Compound	Space group	Functional	Remark	Excess enthalpy over a mechanical mixture of P3m1 PbGe₂Se₂Te and P3m1 HgGe₂Se₂Te [meV per atom]
monoclinic HgPbGe₄Se₄Te₂	Cm, #8	OFR2	doubtful: it includes the strain energy of another functional's geometry	6.714